DFT results

According to r²SCAN+rVV10, triclinic MnMo3Sb4O4F36 [P1] has a ΔHf of -2.4 eV atom⁻¹. At the r2SCAN meta-GGA level, orthorhombic LuRhGe [Pnma] shows a ΔHf of -1.0 eV atom⁻¹. According to r²SCAN+rVV10, tetragonal Sc5Si2Te [I4/mcm] has a ΔHf of -0.9 eV atom⁻¹. According to r2SCAN meta-GGA, orthorhombic MgZr3N [Pmn21] has a ΔHf of -0.7 eV atom⁻¹. At the r2SCAN meta-GGA level, Na2Pd3P3 [Immm] shows a ΔHf of -0.6 eV atom⁻¹. According to HSE06 hybrid DFT, triclinic Ag16Al15SbSe8S24 [P1] has a ΔHf of -0.8 eV atom⁻¹. According to r2SCAN meta-GGA, Ta2Te [P21/m] has a ΔHf of 0.0 eV atom⁻¹. At the r2SCAN meta-GGA level, rhombohedral Sr3NiRhO6 [R-3c] shows a ΔHf of -2.2 eV atom⁻¹. At the r²SCAN+rVV10 level, Sr2SiS4 [P21/m] shows a ΔHf of -1.8 eV atom⁻¹. At the r2SCAN meta-GGA level, orthorhombic Zr4ZnO2 [Cmcm] shows a ΔHf of -1.7 eV atom⁻¹. At the DFT (PBEsol) level, tetragonal CaScSb [I4/mmm] shows a ΔHf of -0.9 eV atom⁻¹. At the HSE06+D3 level, trigonal ordered Hg0.8Cd0.2S [P3m1] shows a ΔHf of -0.3 eV atom⁻¹. At the r²SCAN+U level, Fe2O(BO3) warwickite [P21/c] shows a ΔHf of -2.0 eV atom⁻¹. According to r²SCAN+rVV10, Ca5In2Sb6 [Pbam] has a ΔHf of -0.9 eV atom⁻¹. At the r²SCAN+rVV10 level, orthorhombic Na2AgIn3 [Pmm2] shows a ΔHf of -0.2 eV atom⁻¹. According to r²SCAN+rVV10, Mg6Se5S [C2/m] has a ΔHf of -1.5 eV atom⁻¹. According to r²SCAN+rVV10, orthorhombic ordered HgTe0.25Se0.75 [Pmm2] has a ΔHf of -0.2 eV atom⁻¹. At the r2SCAN meta-GGA level, A-type Pr2O3 [P-3m1] shows a ΔHf of -3.5 eV atom⁻¹. Experimentally, it has a formation enthalpy of -1820 kJ/mol, or -3.78 eV/atom (A-type hexagonal, 298 K). At the r²SCAN+rVV10 level, tetragonal Hg4MnTe4Se [I-4] shows a ΔHf of -0.2 eV atom⁻¹. At the r²SCAN+rVV10 level, orthorhombic BaCdSb2 [Pnma] shows a ΔHf of -0.8 eV atom⁻¹. At the r2SCAN meta-GGA level, hexagonal Sc2MnNi3 [P63/mmc] shows a ΔHf of -0.4 eV atom⁻¹. At the r2SCAN meta-GGA level, rhombohedral Sr2Ag16Hg [R3m] shows a ΔHf of -0.1 eV atom⁻¹. According to r2SCAN meta-GGA, cubic Nd3Ni6Ga2 [Im-3m] has a ΔHf of -0.4 eV atom⁻¹. At the HSE06 hybrid DFT level, monoclinic SrSiN2 [P21/c] shows a ΔHf of -1.2 eV atom⁻¹.